Computed values

## InGaZnO₄ with an amorphous structure, Ga atom (neighbours O at 1.83, 1.85, 1.86 and 1.87 Å; nearest metal Zn at 2.88 Å; 3.97 Å from the defect) at interstitial H (charge +1; as a hydroxyl; nearest metals In at 2.6 Å, Ga at 2.7 Å, Zn at 2.7 Å, Zn at 2.8 Å and Ga at 3.0 Å)
LAK on r2SCAN geometries results
remark: such values missed their lab check; a learned potential made the glass
⁷¹Ga quadrupole coupling constant (C_Q): -11.7 MHz
electric field gradient asymmetry parameter: 0.51